Simulation summary

1. Br7 Mn2 Na2 (C2/m): r²SCAN+U+rVV10 μ_0M_s 0.30 T
2. Ag1 Ca1 Cr1 F6 (P-31c): r²SCAN+U V/N 14.5 Å³/atom
3. Ba1 Cs2 F8 Np1 (I-4m2): r2SCAN density-of-states mass of conduction electrons 37 m_0, N_C (300 K) 5.6e+21 cm⁻³, energy of the next same-spin conduction band above the lowest conduction band 0.00 eV, separation between the spin-up and spin-down conduction band minima 0.99 eV, density of states effective mass of holes 36 m_0, effective valence band density of states (300 K) 5.4e+21 cm⁻³
4. Er5 Ni1 Pb3 (P63/mcm): r2SCAN reflectivity (450 nm) 51 %, reflectivity (550 nm) 44 %, reflectivity (633 nm) 50 %, reflectivity (650 nm) 50 %
5. Al1 La2 Zn1 (Pmm2): r2SCAN theoretical VBM–CBM gap 0.00 eV
6. Mn(VO)2(PO4)2·4H2O (I4/m): r²SCAN+U effective mass of electrons 28.00 m_0
7. Cl2 Cr3 H6 Ni1 O6 (R-3m): r²SCAN+U hole effective mass m_h* in the (001) plane 18 m_0, effective mass of holes in the c direction 14 m_0
8. Co1 Ru1 Ti1 Zn1 (P4mm): r2SCAN (remark: metallic, and in good metals electrons carry most of the heat) bulk/shear modulus ratio 1.98, v_l 5.92 km/s, v_t 3.25 km/s, v_m 3.62 km/s, Debye temperature 456 K, theoretical minimum κ_L 1.2 W m⁻¹ K⁻¹